crystal	space group	case	functional	strain energy [meV atom⁻¹]	average in-plane stress (tensile positive) [GPa]
BaSrTi2O6	Cm	(010) biaxial strain, ε = -0.8%	MACE-MPA-0 (machine-learned potential)	1.355	-2.143
CoCuIn3	P3m1	-1% biaxial strain in the (11-20) plane	MACE-MPA-0 (machine-learned potential)	1.856	-1.634